Computed values

## Zn5Fe7Ti6 [#164]
r2SCAN meta-GGA results
maximum local moment m_max: 2.51 μB
μ0M: 0.40 T
spin polarization ratio at the Fermi energy (absolute value): 17 %

## Pd9FeMn3Ti3 [#164]
r2SCAN meta-GGA results
remark: the magnetic order is undecided
maximum local moment m_max: 3.87 μB
μ0M: 0.00 T
spin polarization ratio at the Fermi energy (absolute value): 0.00 %
lowest energy among non-FM spin configurations, referenced to FM: -3 meV per magnetic atom

## Sn2ZnAgTa2TiGe [#129]
r2SCAN meta-GGA results
maximum local moment m_max: 0.36 μB
μ0M: 0.00 T
spin polarization ratio at the Fermi energy (absolute value): 0.00 %
lowest energy among non-FM spin configurations, referenced to FM: -5 meV per magnetic atom

## V2TiO4 [#164]
r²SCAN+U results
remark: the magnetic order is undecided
maximum local moment m_max: 2.31 μB
μ0M: 0.00 T
lowest energy among non-FM spin configurations, referenced to FM: -98 meV per magnetic atom

## PbZr3O2 [P-4m2]
r²SCAN+rVV10 results
remark: the magnetic order is undecided
maximum local moment m_max: 0.13 μB
μ0M: 0.01 T
spin polarization ratio at the Fermi energy (absolute value): 6 %
lowest energy among non-FM spin configurations, referenced to FM: 0.0 meV per magnetic atom

## RuLaF7 [#14]
r²SCAN+rVV10 results
remark: the magnetic order is undecided
maximum local moment m_max: 1.16 μB
μ0M: 0.19 T
lowest energy among non-FM spin configurations, referenced to FM: 0.0 meV per magnetic atom

## HfCuF2 [#1]
r2SCAN meta-GGA results
remark: the magnetic order is undecided
maximum local moment m_max: 0.29 μB
μ0M: 0.04 T
spin polarization ratio at the Fermi energy (absolute value): 15 %

## ordered CsMnSn0.5Ge0.5F3 [#20]
r²SCANh results
maximum local moment m_max: 4.24 μB
μ0M: 0.00 T
lowest energy among non-FM spin configurations, referenced to FM: -16 meV per magnetic atom

## Bi3RhCa3 [#71]
r²SCAN+rVV10 results
remark: the magnetic order is undecided
maximum local moment m_max: 0.48 μB
μ0M: 0.03 T
spin polarization ratio at the Fermi energy (absolute value): 17 %
lowest energy among non-FM spin configurations, referenced to FM: 0.0 meV per magnetic atom

## Sr5GeAs2 [#139]
r2SCAN meta-GGA results
remark: the magnetic order is undecided
maximum local moment m_max: 0.02 μB
μ0M: 0.02 T
spin polarization ratio at the Fermi energy (absolute value): 54 %

## Co15Cr2Sm2 [#166]
r2SCAN meta-GGA results
remark: 4f moments left out
maximum local moment m_max: 1.86 μB
μ0M: 1.10 T
spin polarization ratio at the Fermi energy (absolute value): 53 %
lowest energy among non-FM spin configurations, referenced to FM: 124 meV per magnetic atom

## Fe2MgSi4O12 [#2]
r²SCAN+U+rVV10 results
maximum local moment m_max: 3.90 μB
μ0M: 0.00 T
lowest energy among non-FM spin configurations, referenced to FM: -2 meV per magnetic atom

## TiMnH [P4/nmm]
r2SCAN meta-GGA results
maximum local moment m_max: 3.14 μB
μ0M: 0.00 T
spin polarization ratio at the Fermi energy (absolute value): 0.00 %
lowest energy among non-FM spin configurations, referenced to FM: -190 meV per magnetic atom

## InAg2SbO6 [#73]
r²SCAN+rVV10 results
maximum local moment m_max: 0.44 μB
μ0M: 0.00 T
lowest energy among non-FM spin configurations, referenced to FM: -25 meV per magnetic atom

## FeMn3Cu4Lu8O20 [#6]
r²SCAN+U results
maximum local moment m_max: 3.86 μB
μ0M: 0.00 T
lowest energy among non-FM spin configurations, referenced to FM: -84 meV per magnetic atom

## PdCo7 [#225]
r2SCAN meta-GGA results
maximum local moment m_max: 2.04 μB
μ0M: 1.74 T
spin polarization ratio at the Fermi energy (absolute value): 66 %
lowest energy among non-FM spin configurations, referenced to FM: 121 meV per magnetic atom